AuPt$_3$Sb$_8$ (R-3) / r2SCAN meta-GGA / ρ$_{calc}$ 10.32 g/cm^3 / decomposition energy (negative if stable) 9 meV atom⁻¹ / cohesive energy per atom 3.81 eV per atom / electronic density of states at the Fermi level N(E$_F$) 0.30 per eV per atom
Be$_8$Hf$_3$Na$_4$ (R-3m) / r2SCAN+rVV10 / average volume per atom 19.1 Å3/atom
Ga$_8$Cu$_6$Co (Pm-3m) / r2SCAN meta-GGA / average volume per atom 13.5 Å3/atom
SbTe$_2$ (R-3m), (11-23) facet / r2SCAN+D4 / work function φ 4.86 eV
Zr$_{21}$Si$_6$C$_6$N$_{22}$ (P-3m1) / r2SCAN meta-GGA / shear modulus G 165 GPa / tensile modulus 407 GPa
Al$_4$PbCaSi$_4$O$_{16}$ (P-3) / HSE06 hybrid DFT / calculated smallest valence-to-conduction band separation at the same k-point 6.09 eV
Mg2Ti5C2N5 (Immm) / r2SCAN meta-GGA / formation energy -1.44 eV per atom
HfTiO4 (P-1) / r2SCAN meta-GGA / average volume per atom 10.8 Å3/atom
ZrNi$_2$Si (P6$_3$/mmc) / r2SCAN meta-GGA / K$_0$ 187 GPa
rhombohedral TlZr2AsSe2 (#160) / r2SCAN+rVV10 / ρ$_{calc}$ 7.24 g/cm^3 / decomposition energy (negative if stable) 4 meV atom⁻¹ / cohesive energy per atom 5.05 eV per atom / electronic density of states at the Fermi level N(E$_F$) 0.29 per eV per atom
Sn$_8$Zn$_8$Cu$_{15}$KS$_{32}$ (P-4), temperature: 300 / r2SCAN meta-GGA / direction-averaged phonon thermal conductivity of the isotopically pure crystal at 300 K from the Boltzmann transport equation with r2SCAN 1.84 W/(m K) / 4ph scattering rate Γ$_{4ph}$ normalised by the total rate for heat-carrying modes at 300 K (BTE with r2SCAN force constants) 20.1 % / r2SCAN BTE mean free path Λ$_{50}$ at 50% thermal conductivity accumulation at 300 K 23.4 nm
Be$_3$LiNaO$_4$ (C2/m), neutral missing O atom, under oxygen-rich conditions / r2SCAN meta-GGA / formation enthalpy 7.11 eV
AlBaKTe$_3$ (Pnma), Be dopant on an Al site / r2SCAN+rVV10, against HSE06's band edges / acceptor level position above E$_v$ 0.63 eV / distance of the deepest charge transition level from the closer band edge 0.63 eV
Ti$_3$ON$_3$ (I-43m), (310) facet / r2SCAN meta-GGA / work function φ 3.77 eV
W$_2$Zr$_3$C$_4$ (P-3m1) / r2SCAN meta-GGA / K$_0$ 266 GPa
Bi$_3$GeVMoO$_{12}$ (Fdd2) / r2SCAN meta-GGA / formation energy -1.84 eV per atom